First-principles data

Cu3Y2AlO6 (C2/m) by optPBE-vdW (remark: doubtful: the cell and its end members may not have kept one structure) => formation energy referenced to the R-3m phases of CuAlO2 and CuYO2 68.29 meV atom⁻¹